Q: What does r2SCAN meta-GGA give for the Tc_Si defect in β-N4Si3 (M_tot = 1 μ_B at q = -2, M_tot = 0 μ_B at q = -3, metastable state at q = -3) (remark: one charge is never the lowest (negative U); a lower electronic state was found; one charge would lose its carrier to a band; such barriers missed their lab check, and real ones can be far lower)?
A: The classical electron capture barrier at charge -2 from the configuration coordinate diagram is 0.23 eV and the activation barrier for capture of an electron at charge -2, Marcus model is 0.22 eV.

Q: What does r2SCAN meta-GGA give for a nearest-neighbor Va_O–H_i pair in HfO4Zr [No. 7] (at an O site coordinated by 1 Hf and 2 Zr (mean distance 2.11 Å), magnetic moment 0 μB in charge state +1 and 1 μB in charge state 0) (remark: one charge is never the lowest (negative U); from an extrapolated curve; such barriers missed their lab check, and real ones can be far lower)?
A: The classical electron capture barrier at charge +1 from the configuration coordinate diagram is 0.05 eV and the activation barrier for capture of an electron at charge +1, Marcus model is 0.07 eV.

Task: estimate the DD-r2SCAN result for the Fe_Ti defect in anatase O2Ti (net magnetization 3 μB (q = +1), 4 μB (q = 0)) (remark: the same atoms are lower as another defect; the host also self-traps holes; from an extrapolated curve; such barriers missed their lab check, and real ones can be far lower).
Answer: Eb,p (classical, CC diagram, q = 0 before capture) 0.01 eV

Task: estimate the DD-r2SCAN result for a nearest-neighbor Y_Al–Va_O pair in alpha-Al2O3 (net magnetization 1 μB (q = +3), 0 μB (q = +2)) (remark: such barriers missed their lab check, and real ones can be far lower).
Answer: Eb,p (classical, CC diagram, q = +2 before capture) 0.01 eV and Marcus-theory energy barrier to hole capture, initial charge +2 0.02 eV

Task: estimate the HSE06 hybrid DFT result for a nearest-neighbor Si_As–Va_As pair in cubic AsGa (net magnetization 1 μB (q = +1), 0 μB (q = 0)) (remark: one charge is never the lowest (negative U); one vibration describes it poorly; such barriers missed their lab check, and real ones can be far lower).
Answer: Eb,p (classical, CC diagram, q = 0 before capture) 0.17 eV

Q: What does r2SCAN meta-GGA give for Te on O's site in wurtzite ZnO [P63mc] (net spin 1 μB at charge +1 and 0 μB at charge 0) (remark: such barriers missed their lab check, and real ones can be far lower)?
A: The classical electron capture barrier at charge +1 from the configuration coordinate diagram is 0.15 eV and the Eb,p (classical, CC diagram, q = 0 before capture) is 0.04 eV.

Q: What does r2SCAN meta-GGA give for P on N's site next to interstitial F in wurtzite GaN [P63mc] (net spin 0 μB at charge +1 and 1 μB at charge 0) (remark: one charge is never the lowest (negative U); one vibration describes it poorly; such barriers missed their lab check, and real ones can be far lower)?
A: The classical electron capture barrier at charge +1 from the configuration coordinate diagram is 0.13 eV and the Eb,p (classical, CC diagram, q = 0 before capture) is 0.03 eV.

Task: estimate the r2SCAN meta-GGA result for a nearest-neighbor Si_Hf–Si_Hf pair in baddeleyite-type HfO2 (net magnetization 1 μB (q = -1), 0 μB (q = -2)) (remark: one charge is never the lowest (negative U); the host also self-traps holes; such barriers missed their lab check, and real ones can be far lower).
Answer: Eb,p (classical, CC diagram, q = -2 before capture) 1.78 eV and Marcus-theory energy barrier to hole capture, initial charge -2 2.01 eV

Q: What does HISS give for the F_O defect in cubic O3Sc2 [No. 206] (net magnetization 0 μB (q = +1), 1 μB (q = 0)) (remark: from an extrapolated curve; such barriers missed their lab check, and real ones can be far lower)?
A: The classical electron capture barrier at charge +1 from the configuration coordinate diagram is 0.08 eV and the activation barrier for capture of an electron at charge +1, Marcus model is 0.09 eV.

Task: estimate the HSE06 hybrid DFT result for the C_i defect in monoclinic O2Zr (net magnetization 1 μB (q = +1), 0 μB (q = 0)) (remark: one charge is never the lowest (negative U); the host also self-traps holes; from an extrapolated curve; such barriers missed their lab check, and real ones can be far lower).
Answer: Eb,p (classical, CC diagram, q = 0 before capture) 1.40 eV

Q: What does DD-r2SCAN give for the Pd_Ga defect in CuAu-I ordered As2GaIn (net magnetization 1 μB (q = 0), 0 μB (q = -1)) (remark: from an extrapolated curve; such barriers missed their lab check, and real ones can be far lower)?
A: The Eb,p (classical, CC diagram, q = -1 before capture) is 0.20 eV.

Q: What does r2SCAN meta-GGA give for a nearest-neighbor N_O–H_i pair in bixbyite In2O3 (M_tot = 1 μ_B at q = +1, M_tot = 0 μ_B at q = 0, metastable state at q = 0) (remark: one charge is never the lowest (negative U); such barriers missed their lab check, and real ones can be far lower)?
A: The classical electron capture barrier at charge +1 from the configuration coordinate diagram is 0.01 eV and the activation barrier for capture of an electron at charge +1, Marcus model is 0.00 eV.

Q: What does r2SCAN meta-GGA give for Zr on Si's site next to a vacancy of Si in α-quartz SiO2 [P3221] (net spin 0 μB at charge -2 and 1 μB at charge -3, in a metastable form at charge -2) (remark: it has rearranged away from the named sites; the same atoms are lower as another defect; a lower electronic state was found; one charge is never the lowest (negative U); an unsure charge correction; one vibration describes it poorly; such barriers missed their lab check, and real ones can be far lower)?
A: The classical electron capture barrier at charge -2 from the configuration coordinate diagram is 0.09 eV.

Task: estimate the r2SCAN meta-GGA result for vanadium (V, which isn't a vacancy) on La's site in hexagonal La2O3 [P-3m1] (net spin 1 μB at charge +1 and 2 μB at charge 0) (remark: from an extrapolated curve; such barriers missed their lab check, and real ones can be far lower).
Answer: classical electron capture barrier at charge +1 from the configuration coordinate diagram 0.06 eV

Task: estimate the HSE06 hybrid DFT result for N on O's site next to interstitial H in β-Ga2O3 [C2/m] (on the O site with 3 Ga neighbours at a mean 1.87 Å, net spin 1 μB at charge +1 and 0 μB at charge 0, in a metastable form at charge +1) (remark: one charge is never the lowest (negative U); the host also self-traps holes; from an extrapolated curve; such barriers missed their lab check, and real ones can be far lower).
Answer: Eb,p (classical, CC diagram, q = 0 before capture) 0.13 eV and Marcus-theory energy barrier to hole capture, initial charge 0 0.17 eV

Q: What does r2SCAN meta-GGA give for a nearest-neighbor Va_Al–Va_N pair in wurtzite AlN [No. 186] (net magnetization 0 μB (q = 0), 1 μB (q = -1)) (remark: a lower electronic state was found; such barriers missed their lab check, and real ones can be far lower)?
A: The classical electron capture barrier at charge 0 from the configuration coordinate diagram is 0.89 eV and the activation barrier for capture of an electron at charge 0, Marcus model is 0.87 eV.